1. second transition state in the aqueous cleavage of the Si-H bond of SiH(SiH3)2-H (a cluster model of silicon) by HF, 2 further explicit waters, etchant at 1 mol/L, associative path; at this point: Si-H breaks and H transfer: ωB97M-V/SMD//B3LYP-D4 Wiberg bond order (WBO) of the silicon–hydrogen bond to the leaving group 0.72, IAO partial charge of the central Si 0.49 e, intrinsic atomic orbital (IAO) charge of the departing hydrogen -0.31 e
2. orthorhombic germanium(II) selenide, Be replacing Ge (BeGe), growth conditions chosen to minimise the dopant's formation energy, chemical potentials of -1.44 eV (Be) and 0 eV (Ge) referenced to the elements: r2SCAN+rVV10 with HSE06 band edges (remark: not checked against measurements) formation energy (charge 0, Fermi level at VBM) 0.86 eV, formation energy (charge -1, Fermi level at VBM) 2.68 eV, formation energy (charge -2, Fermi level at VBM) 3.65 eV, formation energy with the Fermi level at midgap 0.86 eV
3. zircon (ZrSiO₄), complex formed by F replacing O and the Si vacancy (FO–VSi), charge 0, spin 1/2, about Cs symmetry, nucleus: Si with 4 O at 1.62 to 1.64 Å, 3.38 Å from the atom with the most spin: HSE06 net spin within the atom's Voronoi cell 0.000 electrons
4. diffusion of the pair of substitutional Ni and a vacancy on Cu sites along the (211) twin boundary in θ-CuAl2: RPBE (remark: not checked against measurements; a path might leave an antisite behind; may depend on the cell's width; a lower path may exist) migration energy along [011̄] 1.69 eV, in-plane hopping barrier perpendicular to [011̄] 1.69 eV, migration barrier along the easiest direction, referenced to bulk 0.42 eV, migration barrier in the easiest direction minus the bulk's, plus the segregation energy -0.03 eV
5. Si(111) with an overlayer of SiO₂ (model 2), Si dangling bond (backed by three Si, a centre of the Pb family) (charge -1; 0.6 Å into the Si from the interface; nearest its centre are Si at 0.0 Å, Si at 2.4 Å and Si at 2.4 Å) in a stack: PBEsol on HSE06 geometries (remark: atoms' shifts narrowly missed their lab check; one small model of the interface) initial-state ΔBE(O 1s) due to the defect (single atom, lower ΔBE of 2 site types 3.9 Å from defect center) -0.42 eV, defect-induced initial-state O 1s binding-energy shift for one atom 3.9 Å from the defect center (higher-valued of 2 site types at that distance) -0.34 eV, defect-induced initial-state ΔE_B(Si 2p) for one atom at a distance of 3.9 Å from the defect center -0.38 eV, initial-state ΔBE(O 1s) due to the defect (avg. of 2 atoms, 4.0 Å from defect center) -0.33 eV
6. ferroelectric orthorhombic hafnium(IV) oxide, Sc replacing Hf (ScHf), charge 0, spin 1/2, about C1 symmetry, nucleus: O with 3 Hf at 2.04 to 2.16 Å, 2.74 Å from the atom with the most spin: DD-PBE0 on HSE06 geometries (remark: a lower, rearranged state exists; the electron may be partly the host's own) isotropic part of the ¹⁷O hyperfine tensor -5.01 MHz, anisotropic ¹⁷O hyperfine coupling constant b (A∥ = a + 2b) -4.95 MHz, oxygen-17 quadrupole coupling constant (QCC) 2.34 MHz, net spin within the atom's Voronoi cell 0.026 electrons
7. INT1 of the H₃O⁺-assisted cleavage of the Si-N bond by HF in the Si₃N₄ cluster model SiF₃-NHSi(NH₂)₃ in water, 3 further explicit waters, etchant at 1 mol/L, its parts already together, associative path; at this point: adduct: ωB97M-V/SMD//B3LYP-D4 Wiberg bond order (WBO) of the silicon–nitrogen bond to the leaving group 0.72, IAO partial charge of the central Si 2.02 e, intrinsic atomic orbital (IAO) charge of the departing nitrogen -1.19 e
8. Hf₀.₅Zr₀.₅O₂:Ca (Pca2₁, 6.25% cation-site substitution, 3.12% of O sites vacant for charge balance), epitaxially strained to the (111) plane of the polar phase at +2% biaxial strain, in its own lowest-energy orientation, single Hf₁₅Zr₁₅Ca₂O₆₂ SQS: HSE06 on r2SCAN+rVV10 geometries (remark: not checked against measurements) offset of the highest occupied level from that of the polar Pca2_1 film, aligned at the anions 0.00 eV, CBM position referenced to the CBM of the polar Pca21 film, using anion alignment 0.00 eV
9. bimolecular oxidative-addition reaction between Pt(PF₃)₃(g) and CH₄(g) producing PtH(CH₃)(PF₃)₃(g): PW6B95-D3(BJ)//ωB97X-D3(BJ) (remark: the same calculation in ωB97M-V missed its lab check on activation energies) enthalpy of the singlet transition state relative to the separated reactants at 298 K 141.2 kJ/mol
10. carborundum [F4̄3m, no. 216], relaxed [100] tensile loading at a fixed hydrostatic pressure of −2 GPa, stress and strain measured from equilibrium at that pressure: r2SCAN transverse strain perpendicular to the loading direction and to [010] at 1% tensile strain -0.2 %, transverse strain perpendicular to the loading direction and to [010] at 2.5% tensile strain -0.5 %, transverse strain perpendicular to the loading direction and to [010] at 5% tensile strain -1.0 %, transverse strain perpendicular to the loading direction and to [010] at 7.5% tensile strain -1.4 %, transverse strain perpendicular to the loading direction and to [010] at 10% tensile strain -1.7 %, transverse strain perpendicular to the loading direction and to [010] at 12.5% tensile strain -1.9 %
11. clean GaN(101̄0) surface, F atom (bonded to W; F-W 1.95 Å; one of 2 alike) of intact adsorbed WF6, adsorbate coverage of 1.01 per nm²: r2SCAN on r2SCAN+rVV10 geometries (remark: partly dissociated, with a bond stretched by over 18%) net Bader charge of the fluorine atom in the ground state -0.68 e
12. N_O with an additional H near the a-SiO₂/a-InGaZnO₄ interface, model 2, 6.4 Å into the a-InGaZnO₄ from interface 1: r2SCAN (remark: one site in one model; one charge is only metastable; the glass itself may hold the carrier; includes a wider rearrangement of the stack; an unsure charge correction; its depth differs with its charge; the same calculation in HSE06 missed its lab check) (+6/+5) charge transition level above the VBM of amorphous InGaZnO₄ -0.09 eV
13. O vacancy near the interface between amorphous HfO₂ and monolayer WSe₂, HfO₂ on top, 2.5 Å deep in the a-HfO₂ layer measured from interface 1, bonded to 3 Hf: TASK (remark: one site in one model; one charge is only metastable; the defect moves or rebonds away from this site; a lower structure may be missing; the same calculation in HSE06 missed its lab check) ε(+2/+1) − E_VBM (monolayer WSe₂) 2.21 eV, ε(+2/0) − E_VBM (monolayer WSe₂) 1.96 eV
14. amorphous-phase GeS₂, one Xe atom: PBE0-D3(BJ) on r2SCAN+rVV10 geometries (remark: not checked against measurements; a learned potential made the glass; in some cells the barrier is only a lower bound for its path, or the top is approximate, as no saddle converged) median permeation barrier over 5 cells (highest point on the lowest-barrier path through the glass, relative to the free gas) 0.68 eV, activation energy for diffusion, from the most stable site to the top of the easiest path through the glass (median of 5 cells) 1.01 eV
15. molybdenum hemicarbide [Pbcn, no. 60], K diffusion via vacancies, on the Mo site, paired with a V_Mo, axes a < c < b: optB86b-vdW on r2SCAN geometries (remark: not checked against measurements; activation energies built on it missed their lab check) migration energy along [201̄] 4.59 eV, upper-bound activation energy for migration in three dimensions 4.69 eV, peak energy of the highest impurity–vacancy exchange step, measured from the most strongly bound impurity–vacancy pair 3.70 eV
16. unmodified copper (110), ordered monolayer of the carboxylic acid C19H38O2 (R-COOH → RCOO* + ½ H2, R = octadecyl), packing density 5.58 molecules/nm², 1 per supercell: r2SCAN+rVV10 on rev-vdW-DF2 geometries (remark: not checked against measurements) Φ_bare 4.55 eV